DFT results

- OH-covered a-SiO<sub>2</sub> with 4.1 OH nm⁻², reaction O-SiH2I* + H2O → O-SiH2(OH)* + HI (co-reactant's ligand exchange; following O-H* + SiH2I2 → O-SiH2I* + HI; the grafted Si is bonded to one O of the surface), 1.45 nm² cell: r2SCAN+rVV10 (remark: one patch of a glass that a learned potential made) product-state bond length of the newly formed Si–O bond 1.64 Å, product-state bond length of the newly formed H–O bond 0.98 Å